Simulation summary

compound  system  functional  remark  upper bound on log10(k∞/s⁻¹) at 200 °C  upper bound on log10(k∞/s⁻¹) at 300 °C  upper bound on log10(k∞/s⁻¹) at 400 °C
gas-phase reaction SO2Cl2 → SOCl2 + O  -  a collision-limit estimate on ωB97M(2)//PBE0-D3(BJ)  not checked against measurements  -25.1  -17.5  -12.2
gas-phase reaction BH3(OH2) → BH3 + H2O  -  a collision-limit estimate on PBE0-D3(BJ)  not checked against measurements  10.1  11.2  12.0
the gas-phase reaction Nb(NEtMe)5 → Nb(NEtMe)4 + NEtMe  -  a collision-limit estimate on ωB97M-V//PBE0-D3(BJ)  not checked against measurements  0.0  3.8  6.4
gas-phase reaction Si(NMe2)3(OtBu) → Si(NMe2)2(OtBu) + NMe2  -  a collision-limit estimate on r2SCAN-D4//PBE0-D3(BJ)  not checked against measurements  -20.5  -13.3  -8.3
gas-phase reaction Ir(EtCp)(CO)2 → Ir(EtCp)(CO) + CO  -  a collision-limit estimate on ωB97M(2)//PBE0-D3(BJ)  not checked against measurements; a ground state's spin is unsure  -13.8  -8.1  -4.1
gas-phase reaction PH2Br → PH2 + Br  -  a collision-limit estimate on PBE0-D3(BJ)  not checked against measurements  -13.5  -8.3  -4.7
gas-phase reaction TiCp2Et2 → TiCp2Et + Et  -  a collision-limit estimate on ωB97M(2)//PBE0-D3(BJ)  not checked against measurements  1.8  5.1  7.4
gas-phase reaction Ge(OH)4 → Ge(OH)3 + OH  -  a collision-limit estimate on PBE0-D3(BJ)  not checked against measurements  -27.8  -19.7  -14.1
the gas-phase reaction BCl2(dmp) → BCl2 + dmp  dmp: 3-dimethylaminopropyl  a collision-limit estimate on PBE0-D3(BJ)  not checked against measurements  -34.8  -25.0  -18.0
the gas-phase reaction SnH2 → SnH + H  -  a collision-limit estimate on r2SCAN-D4//PBE0-D3(BJ)  not checked against measurements; spin-orbit coupling is treated only roughly  -11.5  -6.7  -3.4
the gas-phase reaction ZnMeEt → ZnMe + Et  -  a collision-limit estimate on ωB97M-V//PBE0-D3(BJ)  not checked against measurements  -12.6  -7.2  -3.3
the gas-phase reaction BCl3 → BCl2 + Cl  -  a collision-limit estimate on CCSD(T)//PBE0-D3(BJ)  not checked against measurements  -36.4  -27.0  -20.4